crystal	symmetry	functional	remark	result
BeCu<sub>2</sub>GeSe<sub>4</sub>	I-4	DD-r2SCANH with spin-orbit coupling	-	calculated band-gap energy 1.2 eV
AlSiCN	P3m1	DFT-r2SCAN	-	shear modulus μ 157 GPa; modulus of elasticity 380 GPa
Nb(110) on Y<sub>2</sub>Si<sub>2</sub>O<sub>7</sub>(110)	-	r2SCAN+rVV10	-	shortest nearest-neighbor distance across the interface 2.14 Å; interfacial dipole shift 1.72 eV
FeNi<sub>3</sub>(110) on BaSnO<sub>3</sub>(110)	-	r2SCAN+rVV10	-	shortest nearest-neighbor distance across the interface 1.89 Å; interfacial dipole shift 0.182 eV
SnS on GeBi2Te4	-	r2SCAN+rVV10	-	binding energy between the layers 18.4 meV/Å^2; vdW gap width 3.37 Å; dipole-induced potential step at the interface -0.0661 eV
Fddd Sc2Te3(001) on F-43m YNiBi(110)	-	r2SCAN+rVV10	-	work of interfacial separation 1.07 J/m²; shortest nearest-neighbor distance across the interface 2.56 Å; interfacial dipole shift 0.844 eV
PbZrO<sub>3</sub>(100) on InSb(110)	-	r2SCAN+rVV10 with HSE06 band edges	-	valence band offset ΔE<sub>v</sub> (positive if lower in InSb) -1.15 eV; conduction band offset ΔE<sub>c</sub> (positive if lower in InSb) 2.30 eV
Al<sub>x</sub>Ga<sub>1−x</sub>As (x = 0.4375)/AlAs heterojunction grown on In<sub>0.375</sub>Al<sub>0.625</sub>As(001)	-	HSE06 with spin–orbit coupling	-	conduction band offset ΔE<sub>c</sub> (positive if lower in Al<sub>0.4375</sub>Ga<sub>0.5625</sub>As) -0.0935 eV; valence band offset ΔE<sub>v</sub> (positive if lower in AlAs) 0.343 eV; calculated band gap of Al<sub>0.4375</sub>Ga<sub>0.5625</sub>As 1.49 eV; calculated band gap of AlAs 1.74 eV
δ-NbN(100) contact on Cu<sub>3</sub>VSe<sub>4</sub>(110)	-	r2SCAN+rVV10 with HSE06 band edges	this method failed a lab check: a barrier's change between two metals on one substrate	Schottky barrier height for electrons 0.573 eV; Schottky barrier height for holes 1.12 eV
ZrN(100) on NaF(100)	-	r2SCAN+rVV10	-	shortest nearest-neighbor distance across the interface 2.37 Å; interfacial dipole shift 2.10 eV
Ca(OH)<sub>2</sub>/SbI<sub>3</sub> bilayer	-	r2SCAN+rVV10 with HSE06 band edges	this method failed a lab check: barrier for holes	valence band offset ΔE<sub>v</sub> (positive if lower in Ca(OH)<sub>2</sub>) -0.308 eV
ZrS<sub>2</sub>(0001) on MoSe<sub>2</sub>(0001)	-	r2SCAN+rVV10 with HSE06 band edges	-	valence band offset ΔE<sub>v</sub> (positive if lower in MoSe<sub>2</sub>) -1.45 eV; conduction band offset ΔE<sub>c</sub> (positive if lower in MoSe<sub>2</sub>) -1.18 eV
R-3m RbTbSe2(0001) on P63/mmc MoSe2(0001)	-	r2SCAN+rVV10 with HSE06 band edges	4f levels left out	valence band offset ΔE<sub>v</sub> (positive if lower in MoSe<sub>2</sub>) 1.05 eV; conduction band offset ΔE<sub>c</sub> (positive if lower in MoSe<sub>2</sub>) 2.19 eV
amorphous Ta0.7B0.3O2.2 on GaN	-	dielectric-dependent PBE0	a learned potential made the glass	calculated band gap of the dielectric 6.00 eV
ZnGeP<sub>2</sub>(110) on NaHoS<sub>2</sub>(10-14)	-	r2SCAN+rVV10 with HSE06 band edges	4f levels left out	valence band offset ΔE<sub>v</sub> (positive if lower in NaHoS<sub>2</sub>) 1.30 eV; conduction band offset ΔE<sub>c</sub> (positive if lower in NaHoS<sub>2</sub>) 0.0570 eV
P-3m1 CaMg2Sb2(0001) on I4/mmm Ba4As2O(101)	-	r2SCAN+rVV10	-	work of interfacial separation 0.851 J/m²; shortest nearest-neighbor distance across the interface 2.53 Å; interfacial dipole shift 1.41 eV
HfN(100) on BaS<sub>3</sub>(001)	-	r2SCAN+rVV10	this method failed a lab check: work of separation	work of interfacial separation 2.87 J/m²
VCo4Ga3	I4/mmm	DFT-r2SCAN	-	formation energy per atom -0.2 eV atom⁻¹
scandium pyrogermanate (Sc<sub>2</sub>Ge<sub>2</sub>O<sub>7</sub>)	P2<sub>1</sub>/c	DD-RSH-CAM with spin-orbit coupling	-	calculated difference between the lowest direct and fundamental band gaps (E<sub>dir</sub> − E<sub>g</sub>) in DD-RSH-CAM 0.00 eV
SrMg5Sn2	Immm	DFT-r2SCAN	-	magnetic moment 0.0 μB per atom
V<sub>2</sub>C(110) on ErMg(100)	-	r2SCAN+rVV10	-	work of interfacial separation 3.55 J/m²; shortest nearest-neighbor distance across the interface 2.38 Å; contact potential difference Φ(V<sub>2</sub>C) − Φ(ErMg) 0.154 eV
PbSe(110) on LaYO<sub>3</sub>(001)	-	r2SCAN+rVV10	-	work of interfacial separation 1.13 J/m²; shortest nearest-neighbor distance across the interface 2.27 Å
In<sub>x</sub>Ga<sub>1−x</sub>As (x = 0.125)/In<sub>0.3125</sub>Al<sub>0.0625</sub>Ga<sub>0.625</sub>As heterojunction grown on In<sub>0.125</sub>Al<sub>0.875</sub>As(001)	-	HSE06 with spin–orbit coupling	-	conduction band offset ΔE<sub>c</sub> (positive if lower in In<sub>0.125</sub>Ga<sub>0.875</sub>As) -0.0478 eV; valence band offset ΔE<sub>v</sub> (positive if lower in In<sub>0.3125</sub>Al<sub>0.0625</sub>Ga<sub>0.625</sub>As) -0.0160 eV; calculated band gap of In<sub>0.125</sub>Ga<sub>0.875</sub>As 1.02 eV; calculated band gap of In<sub>0.3125</sub>Al<sub>0.0625</sub>Ga<sub>0.625</sub>As 0.959 eV
Pnnm Zr2Se(100) on Pm-3m HoMg(110)	-	r2SCAN+rVV10	-	work of interfacial separation 1.95 J/m²; shortest nearest-neighbor distance across the interface 2.60 Å; contact potential difference Φ(Zr<sub>2</sub>Se) − Φ(HoMg) 0.0708 eV